DFT results

With r²SCAN+rVV10, we obtain for the (321) surface of Hf2In (I4/mcm, No. 140) a work function of 4.01 eV. With r2SCAN, we obtain for the (130) surface of thorium digermanide (Cmmm, No. 65) a work function of 3.89 eV. Calculations on the (112) surface of W2NiB2 (Immm) (no spin) with r2SCAN yield a work function of 5.01 eV. With r2SCAN, we obtain for the (109) surface of Fe5Co4 (I4/mmm, No. 139) a work function of 4.92 eV. With r2SCAN, we obtain for the (100) surface of half-Heusler ScPdSb a work function of 3.67 eV. With r2SCAN, we obtain for the (113) surface of TaPd6Ag (P4/mmm) a work function of 4.76 eV. With r2SCAN, we obtain for the (015) surface of TaW2B4 (Immm, No. 71) a work function of 4.60 eV. With r2SCAN, we obtain for the (11-21) surface of YPt5 (P6/mmm, No. 191) a work function of 4.90 eV.